- tetragonal Pd₅SnSi (P4/mmm), zinc dopant on a silicon site (ZnSi), 1 out of 4: r2SCAN+SOC density of electronic states g(E) within roughly 0.4 eV on either side of the Fermi level 0.256 states/eV per atom
- orthorhombic K₂Te₃ (Pnma), sodium dopant on a potassium site (NaK), 1 out of 24: HSE theoretical largest gap near EF 1.330 eV, theoretical occupied-unoccupied gap 1.330 eV
- monoclinic ordered In₀.₅Ga₀.₅Se₀.₆₂₅Te₀.₃₇₅ (Pm), neutral tellurium-on-selenium antisite (TeSe) (site 2 of 5), 32-atom cell, chemical potentials of the pure elements: r2SCAN+D3(BJ)-ATM formation energy E_f 0.49 eV
- hexagonal Ta₃AlC₂ (P6₃/mmc), scandium dopant on a tantalum site (ScTa) (3-fold site), 1 out of 24: GGA-PBEsol (remark: doubtful) energy of substitution -0.18 eV
- monoclinic SrZn₂Sn₂ (P2₁/m): HSEsol theoretical band-gap energy 0.00 eV
- monoclinic ordered PtSSe₀.₇₅Te₀.₂₅ (Pm): r2SCAN+D3(BJ)-ATM density of electronic states g(E) within roughly 0.4 eV on either side of the Fermi level 0.168 states/eV per atom
- monoclinic Ag₃I₂ClBr₆ (C2/m): PET-OMAD-S (machine-learned potential) Hill shear modulus 4.85 GPa, Young's modulus (Voigt–Reuss–Hill average) 13.49 GPa, maximum zone-centre phonon frequency ω_max of the modelled cell 174.7 1/cm, enthalpy of mixing ΔH_mix from the C2/m end members AgIBr₂ and AgClBr₂ 4.610 meV per atom, Voigt-Reuss-Hill Poisson ratio ν_VRH 0.390, polycrystalline longitudinal sound velocity 2.278 km s⁻¹
- hexagonal ZnTe(112̄0) (P6₄22), film thickness 7.1 Å: HSE EA 3.86 eV [expt.: ZnTe (zincblende, F-43m): electron affinity 3.53 eV (300 K)]